{"formula": "In-Ga-Zn oxide (amorphous, 1:3:6 metal atomic ratio)", "case": "In atom (neighbours O at 2.09, 2.10, 2.12, 2.17 and 2.24 Å; nearest metal Zn at 3.07 Å; 3.22 Å from the defect) at an O vacancy with one H 2.8 Å away (charge 0; as H on metal; the missing O was bonded to 2 In, 1 Ga and 1 Zn; the metals nearest to the vacant site are In at 1.2 Å, Zn at 1.9 Å, Ga at 2.5 Å, In at 3.2 Å and Zn at 3.4 Å)", "xc": "HSE06 on r2SCAN geometries", "remark": "a learned potential made the glass; it may ionize in a larger cell; this form is never the stable one in HSE06", "local s spin magnetization inside the PAW sphere [electrons]": 0.002, "p spin population ρp inside the atom's PAW sphere [electrons]": 0.000, "on-site d spin population (PAW sphere) [electrons]": 0.000}
{"formula": "amorphous In-Ga mixed oxide with a molar In-to-Ga ratio of 1:5", "case": "H atom (neighbours Ga at 1.58 Å (which has 4 O); nearest O at 2.46 and 2.54 Å) at an O vacancy holding one H (charge 0; as H on metal; the missing O was bonded to 3 Ga; nearest metals Ga at 1.8 Å, Ga at 2.1 Å, Ga at 2.1 Å, In at 3.2 Å and Ga at 3.4 Å)", "xc": "DFT-r2SCAN", "remark": "a learned potential made the glass; it may ionize in a larger cell; this form is never the stable one in HSE06", "local s spin magnetization inside the PAW sphere [electrons]": 0.019}
{"formula": "low-density a-InGaZnO4 (ρ = 5.53 g/cm³)", "case": "O atom (neighbours Ga at 1.83 Å (which has 4 O), In at 2.16 Å (5 O), In at 2.33 Å (6 O), In at 2.44 Å (5 O); 3.4 Å from the defect) at an O vacancy with one H 2.1 Å away (charge 0; as H on metal; the missing O was bonded to 2 In and 1 Zn; the metals nearest to the vacant site are In at 2.1 Å, In at 2.1 Å, Zn at 2.4 Å, Zn at 3.6 Å and Zn at 3.6 Å)", "xc": "HSE06 on r2SCAN geometries", "remark": "a learned potential made the glass; the structure isn't a minimum in HSE06; it may ionize in a larger cell; this form is never the stable one in HSE06", "local s spin magnetization inside the PAW sphere [electrons]": 0.005, "p spin population ρp inside the atom's PAW sphere [electrons]": 0.027}
{"formula": "amorphous In-Ga-Zn oxide (In:Ga:Zn = 1:3:2)", "case": "Ga atom (neighbours O at 1.86, 1.88, 1.88 and 1.94 Å; nearest metal Ga at 3.04 Å; 3.99 Å from the defect) at an O vacancy with one H 3.6 Å away (charge 0; as H on metal; the missing O was bonded to 1 Ga and 3 Zn; the metals nearest to the vacant site are Zn at 1.4 Å, Ga at 1.8 Å, Ga at 3.2 Å, Zn at 3.4 Å and Ga at 3.6 Å)", "xc": "HSE06 on r2SCAN geometries", "remark": "a learned potential made the glass; this form is never the stable one in HSE06", "local s spin magnetization inside the PAW sphere [electrons]": 0.002, "p spin population ρp inside the atom's PAW sphere [electrons]": 0.002, "on-site d spin population (PAW sphere) [electrons]": 0.000}
{"formula": "amorphous In-Zn mixed oxide with a molar In-to-Zn ratio of 1:3", "case": "H atom (neighbours Zn at 1.62 Å (which has 3 O), In at 1.97 Å (6 O); nearest O at 2.52 and 2.67 Å) at an O vacancy holding one H (charge 0; as H on metal; the missing O was bonded to 2 In and 2 Zn; nearest metals In at 2.0 Å, Zn at 2.1 Å, Zn at 2.3 Å, In at 2.6 Å and Zn at 2.7 Å)", "xc": "DFT-r2SCAN", "remark": "a learned potential made the glass; it may ionize in a larger cell; this form is never the stable one in HSE06", "local s spin magnetization inside the PAW sphere [electrons]": 0.004}
{"formula": "amorphous Ga-Zn oxide (Ga:Zn = 5:1)", "case": "O atom (neighbours Ga at 1.87 Å (which has 5 O), Zn at 1.93 Å (4 O), Zn at 2.10 Å (4 O); 2.51 Å from the defect) at an O vacancy holding two H (charge +1; as two H on metals; the missing O was bonded to 2 Ga and 1 Zn; nearest metals Ga at 1.8 Å, Ga at 2.2 Å, Zn at 2.3 Å, Ga at 2.9 Å and Ga at 3.2 Å)", "xc": "LAK on r2SCAN geometries", "remark": "a learned potential made the glass; the structure isn't a minimum in HSE06; this form is never the stable one in HSE06", "local s spin magnetization inside the PAW sphere [electrons]": 0.002, "p spin population ρp inside the atom's PAW sphere [electrons]": 0.062}
{"formula": "amorphous Ga-Zn oxide (Ga:Zn = 2:1)", "case": "O atom (neighbours Ga at 1.85 Å (which has 4 O), Ga at 1.87 Å (3 O), Zn at 2.15 Å (5 O); 3.6 Å from the defect) at an O vacancy holding one H (charge 0; as H on metal; the missing O was bonded to 2 Ga and 1 Zn; nearest metals Ga at 1.8 Å, Ga at 1.9 Å, Zn at 3.3 Å, Ga at 3.3 Å and Ga at 3.3 Å)", "xc": "DFT-r2SCAN", "remark": "a learned potential made the glass; the structure isn't a minimum in HSE06; it may ionize in a larger cell; this form is never the stable one in HSE06", "local s spin magnetization inside the PAW sphere [electrons]": 0.007, "p spin population ρp inside the atom's PAW sphere [electrons]": 0.062}
{"formula": "In-Ga-Zn oxide (amorphous, 3:1:1 metal atomic ratio)", "case": "In atom (neighbours O at 2.09, 2.12, 2.17, 2.24 and 2.25 Å; nearest metal Ga at 2.97 Å; 6.62 Å from the defect) at an O vacancy holding one H (charge 0; as H on metal; the missing O was bonded to 2 In and 2 Zn; nearest metals Zn at 1.9 Å, In at 2.3 Å, In at 2.3 Å, Zn at 2.5 Å and Zn at 3.1 Å)", "xc": "LAK on r2SCAN geometries", "remark": "a learned potential made the glass; it may ionize in a larger cell; this form is never the stable one in HSE06", "local s spin magnetization inside the PAW sphere [electrons]": 0.003, "p spin population ρp inside the atom's PAW sphere [electrons]": 0.001, "on-site d spin population (PAW sphere) [electrons]": 0.000}
{"formula": "amorphous In-Zn mixed oxide with a molar In-to-Zn ratio of 1:5", "case": "Zn atom (neighbours O at 1.95, 2.01, 2.04 and 2.05 Å; nearest metal Zn at 2.78 Å; 2.26 Å from the defect) at an O vacancy with one H 2.7 Å away (charge 0; as H on metal; the missing O was bonded to 1 In and 2 Zn; the metals nearest to the vacant site are In at 1.7 Å, Zn at 2.2 Å, Zn at 2.5 Å, Zn at 2.6 Å and Zn at 3.1 Å)", "xc": "LAK on r2SCAN geometries", "remark": "a learned potential made the glass; this form is never the stable one in HSE06", "local s spin magnetization inside the PAW sphere [electrons]": -0.001, "p spin population ρp inside the atom's PAW sphere [electrons]": -0.001, "on-site d spin population (PAW sphere) [electrons]": 0.002}
{"formula": "amorphous In-Ga-Zn oxide (In:Ga:Zn = 2:3:1)", "case": "Ga atom (neighbours O at 1.84, 1.87 and 1.98 Å; nearest metal Zn at 2.62 Å; 2.44 Å from the defect) with the most spin in its sphere at an O vacancy holding one H (charge 0; as H on metal; the missing O was bonded to 3 In; nearest metals In at 2.0 Å, In at 2.1 Å, Ga at 2.4 Å, In at 2.6 Å and Ga at 3.1 Å)", "xc": "LAK on r2SCAN geometries", "remark": "a learned potential made the glass; it may ionize in a larger cell; this form is never the stable one in HSE06", "local s spin magnetization inside the PAW sphere [electrons]": 0.151, "p spin population ρp inside the atom's PAW sphere [electrons]": 0.122, "on-site d spin population (PAW sphere) [electrons]": 0.003}
{"formula": "amorphous In-Ga mixed oxide with a molar In-to-Ga ratio of 1:2", "case": "H atom (neighbours In at 1.84 Å (which has 4 O), In at 2.05 Å (5 O), Ga at 2.19 Å (3 O); nearest O at 2.64 and 2.72 Å) at an O vacancy holding one H (charge 0; as H on metal; the missing O was bonded to 2 In and 2 Ga; nearest metals Ga at 1.8 Å, In at 2.0 Å, In at 2.3 Å, Ga at 2.5 Å and Ga at 3.7 Å)", "xc": "DFT-r2SCAN", "remark": "a learned potential made the glass; it may ionize in a larger cell; this form is never the stable one in HSE06", "local s spin magnetization inside the PAW sphere [electrons]": 0.019}
{"formula": "In-Ga-Zn oxide (amorphous, 1:1:2 metal atomic ratio)", "case": "H atom (neighbours Ga at 1.51 Å (which has 3 O), Zn at 2.15 Å (4 O); nearest O at 2.14 and 2.47 Å) at an O vacancy with one H 3.4 Å away (charge 0; as H on metal; the missing O was bonded to 2 Ga and 1 Zn; the metals nearest to the vacant site are Ga at 1.3 Å, Ga at 2.0 Å, Zn at 2.6 Å, Zn at 3.1 Å and Zn at 3.4 Å)", "xc": "DFT-r2SCAN", "remark": "a learned potential made the glass; this form is never the stable one in HSE06", "local s spin magnetization inside the PAW sphere [electrons]": 0.001}
{"formula": "amorphous Ga-Zn mixed oxide with a molar Ga-to-Zn ratio of 1:1", "case": "Zn atom (neighbours O at 1.90, 1.90, 2.10 and 2.19 Å; nearest metal Zn at 3.05 Å; 4.84 Å from the defect) at an O vacancy holding one H (charge 0; as H on metal; the missing O was bonded to 1 Ga and 3 Zn; nearest metals Zn at 1.8 Å, Zn at 1.9 Å, Ga at 1.9 Å, Ga at 2.9 Å and Zn at 3.0 Å)", "xc": "HSE06 on r2SCAN geometries", "remark": "a learned potential made the glass; it may ionize in a larger cell; this form is never the stable one in HSE06", "local s spin magnetization inside the PAW sphere [electrons]": 0.007, "p spin population ρp inside the atom's PAW sphere [electrons]": 0.002, "on-site d spin population (PAW sphere) [electrons]": 0.001}
{"formula": "amorphous Ga-Zn mixed oxide with a molar Ga-to-Zn ratio of 1:5", "case": "Zn atom (neighbours O at 2.00, 2.00, 2.03 and 2.08 Å; nearest metal Zn at 2.91 Å; 3.36 Å from the defect) at an O vacancy holding one H (charge 0; as H on metal; the missing O was bonded to 2 Ga and 1 Zn; nearest metals Ga at 1.7 Å, Zn at 2.0 Å, Ga at 2.9 Å, Zn at 3.0 Å and Zn at 3.3 Å)", "xc": "DFT-r2SCAN", "remark": "a learned potential made the glass; it may ionize in a larger cell; this form is never the stable one in HSE06", "local s spin magnetization inside the PAW sphere [electrons]": 0.010, "p spin population ρp inside the atom's PAW sphere [electrons]": 0.008, "on-site d spin population (PAW sphere) [electrons]": 0.011}
{"formula": "In-Ga-Zn oxide (amorphous, 4:1:1 metal atomic ratio)", "case": "H atom (neighbours In at 1.91 Å (which has 4 O), In at 2.05 Å (5 O); nearest O at 2.70 and 2.85 Å) at an O vacancy holding one H (charge 0; as H on metal; the missing O was bonded to 3 In; nearest metals In at 1.9 Å, In at 2.3 Å, In at 2.8 Å, In at 3.1 Å and Ga at 3.1 Å)", "xc": "LAK on r2SCAN geometries", "remark": "a learned potential made the glass; the structure isn't a minimum in HSE06; this form is never the stable one in HSE06", "local s spin magnetization inside the PAW sphere [electrons]": 0.004}
{"formula": "In-Ga-Zn oxide (amorphous, 1:4:1 metal atomic ratio)", "case": "O atom (neighbours Ga at 1.98 Å (which has 5 O), Zn at 1.98 Å (4 O), Zn at 2.01 Å (4 O), In at 2.31 Å (5 O); 2.42 Å from the defect) at an O vacancy with one H 4.3 Å away (charge 0; as H on metal; the missing O was bonded to 3 Ga; the metals nearest to the vacant site are Ga at 1.7 Å, Zn at 2.0 Å, In at 2.1 Å, Ga at 3.1 Å and Zn at 3.4 Å)", "xc": "HSE06 on r2SCAN geometries", "remark": "a learned potential made the glass; this form is never the stable one in HSE06", "local s spin magnetization inside the PAW sphere [electrons]": 0.004, "p spin population ρp inside the atom's PAW sphere [electrons]": 0.042}